Calculated properties

Crystal	Space group	System	Functional	Remark	Result
3C-silicon carbide	F4̄3m	substitutional selenium impurity at the carbon site (Se_{C})	HSE06 hybrid DFT	-	distance from the Se atom to its nearest neighbour, Si (charge +2) 2.24 Å; displacement of the Se atom from the lattice site (charge +2) 0.00 Å; distance from the Se atom to its nearest neighbour, Si (charge +1) 2.25 Å; displacement of the Se atom from the lattice site (charge +1) 0.01 Å; distance from the Se atom to its nearest neighbour, Si (charge 0) 2.26 Å; displacement of the Se atom from the lattice site (charge 0) 0.02 Å
low quartz (silicon dioxide)	-	substitutional selenium impurity at the oxygen site (Se_{O})	r2SCAN meta-GGA	-	distance from the Se atom to its nearest neighbour, Si (charge -2) 2.17 Å; displacement of the Se atom from the lattice site (charge -2) 0.73 Å
sinoite (disilicon dinitride oxide)	-	substitutional selenium impurity at the oxygen site (Se_{O})	DD-RSH-CAM	this charge state isn't settled	distance from the Se atom to its nearest neighbour, Si (charge -2) 2.40 Å; displacement of the Se atom from the lattice site (charge -2) 1.80 Å; distance from the Se atom to its nearest neighbour, Si (charge -3) 2.45 Å; displacement of the Se atom from the lattice site (charge -3) 2.14 Å